DFT-r2SCAN run on NpLi6RbO6 (R-3m) finished: average volume per atom = 11.1 A^3/atom
DFT-r2SCAN run on ordered Mg0.5Zn0.5Rh (Fm-3m) finished: average volume per atom = 13.9 A^3/atom
DFT-r2SCAN run on VPa2O6 (Pnnm) finished: average volume per atom = 15.0 A^3/atom
DFT-r2SCAN run on Ga3AgCa3 (C2/m) finished: average volume per atom = 24.5 A^3/atom
DFT-r2SCAN run on TiPd9Te2 (P4/mmm) finished: average volume per atom = 16.2 A^3/atom
r2SCAN+rVV10 run on U2PaNa3Te6 (C2/m) finished: average volume per atom = 31.9 A^3/atom
DFT-r2SCAN run on In3Au2Hf3 (P-62m) finished: average volume per atom = 20.7 A^3/atom
DFT-r2SCAN run on Sn3Ir2RuMg3 (P-62m) finished: average volume per atom = 17.8 A^3/atom
DFT-r2SCAN run on ZnCuBi2Ba2F14 (C2/c) finished: average volume per atom = 15.3 A^3/atom
DFT-r2SCAN run on Ga2Pd8Mn (C2/m) finished: average volume per atom = 14.8 A^3/atom
DFT-r2SCAN run on Ba4ZnGa3 (Pmm2) finished: average volume per atom = 34.6 A^3/atom
DFT-r2SCAN run on Pt12NiFe6 (R-3) finished: average volume per atom = 14.3 A^3/atom
r2SCAN+rVV10 run on C20H14Co (P-1) finished: average volume per atom = 9.1 A^3/atom
DFT-r2SCAN run on Ag5RhY6 (Cmmm) finished: average volume per atom = 23.1 A^3/atom
r2SCAN+rVV10 run on Zr2RbSe6 (Immm) finished: average volume per atom = 25.6 A^3/atom
DFT-r2SCAN run on Cu4LaP2 (R-3m) finished: average volume per atom = 15.3 A^3/atom